compound & space group & case & method & remark & result \\
\hline
orthorhombic ThTe5 & Cmcm & - & r²SCAN+D4 & - & volume 39.1 Å³ per atom \\
rhombohedral Ac2SrSi2O8 & R-3m & - & r2SCAN & - & electronic permittivity 3.57 \\
Zn4Sb2Te3 & P21212 & - & r²SCAN+rVV10 & - & volume 29.6 Å³ per atom \\
IrTe2 & C2/m & - & vdW-DF-cx & - & calculated band gap 0.00 eV \\
SnS & Ama2 & temperature: 600, bands: hse06, carriers: holes, doping: 19 & phonons at Γ and the response to a field (r²SCAN+rVV10) & - & static permittivity, as AMSET was given it 77.5; polar phonon's effective energy 31 meV \\
orthorhombic SnMn2S4 & Cmmm & - & r2SCAN & - & volume 20.1 Å³ per atom \\
Hf2Ti3GeO12 & P-1 & - & HSE06 & - & calculated band gap 4.64 eV \\
(0001) rhombohedral BeK4Sb2 surface & R-3m & - & r²SCAN+rVV10 & - & ionization energy 2.70 eV \\
Cs2AlBi2 & Pnma & temperature: 300 & Boltzmann equation in r²SCAN+rVV10 & - & mean lattice thermal conductivity in r2SCAN with dispersion forces at 300 K 0.29 W/(m K); mean width of the phonons, as a share of their frequency, at 300 K by the Boltzmann equation in r2SCAN 3.81 %; share of the lattice thermal conductivity that is tunnelling between modes at 300 K by the Boltzmann equation in r2SCAN 21.59 % \\
rhombohedral Zr6N5 & R-3m & - & r2SCAN & - & spread of the superconducting gap over the Fermi surface in r2SCAN 46 %; coherence length without defects 85 nm; London penetration depth without defects in r2SCAN 62 nm; product of λ and the phonons' mean square energy in r2SCAN 830 meV²; logarithmic mean energy of the phonons that couple in r2SCAN 27.8 meV \\
(11-20) rhombohedral PbRaF6 surface & R-3 & - & r2SCAN & - & surface energy 0.27 J/m² \\
monoclinic PdZnO3 & C2/m & - & r²SCAN+rVV10 & - & shear modulus 51 GPa; Young's modulus 138 GPa \\
rhombohedral AgLaO3 & R-3c & - & r2SCAN & - & volume 13.5 Å³ per atom \\
(11-28) hexagonal BeZr4B7 surface & P-6m2 & - & r2SCAN & - & surface energy 2.95 J/m² \\
cubic Cs2Si2Te5 & P2_13 & temperature: 300 & r²SCAN+rVV10 & - & lattice thermal conductivity in its best direction at 300 K by the Boltzmann equation in r2SCAN 0.20 W/(m K); mean lattice thermal conductivity with one isotope of each element at 300 K by the Boltzmann equation in r2SCAN 0.20 W/(m K); share of the heat-carrying phonons' scattering that is by four-phonon collisions at 300 K by the Boltzmann equation in r2SCAN 13.0 %; free path beyond which half of the heat is carried at 300 K by the Boltzmann equation in r2SCAN 13.4 nm; lattice thermal conductivity along a at 300 K by the Boltzmann equation in r2SCAN 0.20 W/(m K); lattice thermal conductivity along b at 300 K by the Boltzmann equation in r2SCAN 0.20 W/(m K) \\
monoclinic LiGeNbO5 & P2_1/c & - & r²SCAN+rVV10 & - & magnetic moment 0.00 μB per atom \\
BeGeAs2 & I-42d & - & r2SCAN & - & calculated least direct gap 1.35 eV \\
BaCuF4 & I4/mcm & - & r²SCAN+U & - & bulk modulus 59 GPa \\
MgVO2 & R-3m & temperature: 300 & Boltzmann equation in r²SCAN+U & - & mean width of the phonons, as a share of their frequency, at 300 K by the Boltzmann equation in r2SCAN+U 0.62 %; share of the lattice thermal conductivity that is tunnelling between modes at 300 K by the Boltzmann equation in r2SCAN+U 0.53 % \\
monoclinic Mn2CdPb2Se3Br4 & C2/m & - & HSEsol & - & magnetic moment 0.00 μB per atom \\
orthorhombic NbCaO2F & Ama2 & - & HSE06 & - & calculated band gap 2.49 eV \\
triclinic Cd2Te3O8 & P1 & - & r²SCAN's bands fitted to HSE06's (with spin-orbit coupling) & - & band gap of the bands used, in HSE06 with spin-orbit coupling 4.55 eV \\
Zr6TaSbO17 & Ima2 & - & r2SCAN & - & shear modulus 105 GPa; Young's modulus 272 GPa \\
orthorhombic Sn2Ir2Mg & Pmmn & - & HSE06, intrinsic part, bands filled at 300 K & - & spin Hall conductivity in HSE06 525 ħ/e S/cm; spin Hall conductivity in HSE06 with the spin along its own flow 122 ħ/e S/cm \\
monoclinic NiCs5O4 & P2_1/c & - & r²SCAN+U & - & calculated least direct gap 1.25 eV; calculated band gap with spin-orbit coupling 1.21 eV \\
Fe2OF3 & Amm2 & temperature: 300, grain: 50 & r²SCAN+U & without scattering by spins & lattice thermal conductivity in its best direction at 300 K by the Boltzmann equation in r2SCAN+U 7.96 W/(m K); mean lattice thermal conductivity with one isotope of each element at 300 K by the Boltzmann equation in r2SCAN+U 6.48 W/(m K); lattice thermal conductivity along a at 300 K by the Boltzmann equation in r2SCAN+U 7.96 W/(m K); lattice thermal conductivity along b at 300 K by the Boltzmann equation in r2SCAN+U 5.67 W/(m K); lattice thermal conductivity along c at 300 K by the Boltzmann equation in r2SCAN+U 5.77 W/(m K) \\
monoclinic In11YN12 & Cm & - & r²SCAN+rVV10 & - & volume 15.7 Å³ per atom \\
cubic HfBiBa2O6 & Fm-3m & - & r²SCAN, from the Fermi surface & - & mean plasma frequency 2.69 eV \\
rhombohedral LaSiO & R-3m & - & LDA & - & density 5.46 g/cm³; energy above competing phases 41 meV/atom; states at Fermi level 0.05 per eV per atom \\
tetragonal Mn3As & I-4 & - & r2SCAN & - & volume 15.2 Å³ per atom \\
tetragonal BeLi2SiS4 & I-4 & - & HSE06 & - & calculated band gap 4.24 eV \\
trigonal Hf2NH & P3m1 & - & r2SCAN & - & magnetic moment 0.00 μB per atom \\